AuNiRb₂O₄ (Amm2)
functional: r2SCAN
largest site-resolved magnetic moment: 0.71 μB
μ0M: 0.00 T
ferromagnetic stabilization energy relative to the lowest competing magnetic order: -5 meV per magnetic atom

AlNi₄Mg₃Y₁₆ (R3m)
functional: r2SCAN
remark: the magnetic order is undecided
largest site-resolved magnetic moment: 0.03 μB
μ0M: 0.02 T
absolute spin polarisation at the Fermi level: 8 %